DFT results

[PBEsol ΔSCF on r²SCAN+rVV10 geometries] bare AlN(10-10), surface N atom (bonded to 4 Al; 0.1 Å below the adsorbate-free surface's top heavy atom) beside the adsorbed product of the step MoO2Cl2 → MoO2Cl* + Cl*, coverage 1.08 per nm² (remark: its lab check passed, but had no case like this; the product may have lower forms): core-level N 1s binding energy (from the vacuum level of the adsorbate-free surface, calibrated to one measured line) = 401.19 eV, core-level N 1s binding-energy shift (relative to the substrate's own line) = -0.17 eV
[r²SCAN ΔSCF on r²SCAN+rVV10 geometries] pristine p(2×2)-reconstructed Si(100) with buckled dimers, N atom (in C9H17HfN2; bonded to 2 C and Hf, and to Si of the surface) of the adsorbed product of the step HfCp(NMe2)3 → Hf(C5H5)(NMe2)2* + NMe2*, adsorbed at an areal density of 0.85/nm² (remark: its lab check passed, but had no case like this; the product may have lower forms): core-level N 1s binding energy (from the vacuum level of the adsorbate-free surface, calibrated to one measured line) = 404.46 eV
[r²SCAN ΔSCF on r²SCAN+rVV10 geometries] low-cristobalite SiO2 (101) facet terminated by single silanols at 4.9/nm², N atom (in C6H17HfN2O2; bonded to 2 C and Hf; one of 2 alike) of the adsorbed product of the step O-Hf(NEtMe)3* + H2O2 → O-Hf(NEtMe)2(OOH)* + HNEtMe (earlier: Hf(NEtMe)4 binds at O-H and loses NEtMe as HNEtMe), adsorbed at an areal density of 0.61/nm² (remark: its lab check passed, but had no case like this; the product may have lower forms): core-level N 1s binding energy (from the vacuum level of the adsorbate-free surface, calibrated to one measured line) = 402.84 eV
[HSE06 ΔSCF on r²SCAN+rVV10 geometries] hydroxylated monoclinic HfO2(-111), with 2.3 terminal OH and 2.3 bridging OH per nm², N atom (bonded to H and 2 C; donating an H bond to O) of intact adsorbed pyrrole, coverage 0.76 per nm² (remark: its lab check passed, but had no case like this): core-level N 1s binding energy (from the vacuum level of the adsorbate-free surface, calibrated to one measured line) = 405.17 eV
[PBEsol ΔSCF on r²SCAN+rVV10 geometries] β-Si3N4(0001) with 6.0 NH2 and 6.0 NH per nm², surface N atom (bonded to 2 H and Si, and to Zn of the adsorbate; donating an H bond to N; level with the adsorbate-free surface's top heavy atom) beside the adsorbed product of the step N-H* + ZnEt2 → N-ZnEt* + C2H6, coverage 0.67 per nm² (remark: its lab check passed, but had no case like this; the product may have lower forms): core-level N 1s binding energy (from the vacuum level of the adsorbate-free surface, calibrated to one measured line) = 402.52 eV, core-level N 1s binding-energy shift (relative to the substrate's own line) = 1.97 eV
[PBEsol ΔSCF on r²SCAN+rVV10 geometries] Mo(110) with one threefold-site O atom per two top-layer Mo atoms (2×1 periodicity), N atom (bonded to H and 2 C, and to Mo of the surface; donating an H bond to O) of intact adsorbed HNMe2, adsorbed at an areal density of 0.89/nm² (remark: its lab check passed, but had no case like this): core-level N 1s binding energy (from the Fermi level, calibrated to one measured line) = 400.00 eV
[RPBE ΔSCF on r²SCAN+rVV10 geometries] clean NiAl(110) surface, N atom (bonded to 2 C and Sn) of intact adsorbed Sn(NMe2)4, adsorbed at an areal density of 1.08/nm² (remark: its lab check passed, but had no case like this; partly dissociated, with a bond stretched by over 18%; the hole is probably overscreened in this small cell; a charge-transfer final state, so the main line may lie higher): core-level N 1s binding energy (from the Fermi level, calibrated to one measured line) = 398.09 eV
[r²SCAN ΔSCF on r²SCAN+rVV10 geometries] clean rutile-TiO2(110) slab, N atom (in C6H18HfN3; bonded to 2 C and Hf, and to Ti of the surface) of the adsorbed product of the step Hf(NMe2)4 → Hf(NMe2)3* + NMe2*, adsorbed at an areal density of 0.87/nm² (remark: its lab check passed, but had no case like this; the product may have lower forms): core-level N 1s binding energy (from the vacuum level of the adsorbate-free surface, calibrated to one measured line) = 403.91 eV
[PBEsol ΔSCF on r²SCAN+rVV10 geometries] H-covered Ru(0001) (θ = 1 ML, fcc sites), N atom (in C8H25N4Ti, which has no bond to the surface; bonded to H, 2 C and Ti) of reacted Ti(NMe2)4 (turned into C8H25N4Ti (with H from the slab, with no bond to the surface)), adsorbed at an areal density of 0.99/nm² (remark: its lab check passed, but had no case like this; other products may be lower; the hole is probably overscreened in this small cell; a charge-transfer final state, so the main line may lie higher): core-level N 1s binding energy (from the Fermi level, calibrated to one measured line) = 400.79 eV
[r²SCAN ΔSCF on r²SCAN+rVV10 geometries] amorphous InGaZnO4 with a surface OH density of 6.9 nm⁻², N atom (bonded to 2 C and Si, and to Ga of the surface) of intact adsorbed SiH(NMe2)3, adsorbed at an areal density of 0.86/nm² (remark: its lab check passed, but had no case like this; one small patch, and a learned potential made the glass; the surface is metastable, as it has a lower form; at best metastable, as a reacted form is lower): core-level N 1s binding energy (from the vacuum level of the adsorbate-free surface, calibrated to one measured line) = 404.10 eV
[RPBE ΔSCF on r²SCAN+rVV10 geometries] clean TiN(100) surface, N atom (bonded to N) of intact adsorbed N2, adsorbed at an areal density of 0.86/nm² (remark: its lab check passed, but had no case like this): core-level N 1s binding energy (from the Fermi level, calibrated to one measured line) = 399.40 eV, core-level N 1s binding-energy shift (relative to the substrate's own line) = 2.18 eV
[PBEsol ΔSCF on r²SCAN geometries] amorphous HfO2 sandwiched between TaN(001) electrodes with 4.8 additional O atoms/nm², N atom (bonded to 5 Ta at 2.11 to 2.33 Å; in the electrode's outer plane) in a stack (remark: atoms' shifts narrowly missed their lab check; one small model of the interface; the stack has a lower, rebuilt form): core-level N 1s binding energy (from the Fermi level, calibrated to one measured line) = 398.18 eV, core-level N 1s binding-energy shift (relative to the mean line inside the electrode) = -0.12 eV, initial-state part of the N 1s shift (relative to the mean line inside the electrode) = -0.08 eV, final-state (screening) part of the N 1s shift (relative to the mean line inside the electrode) = -0.04 eV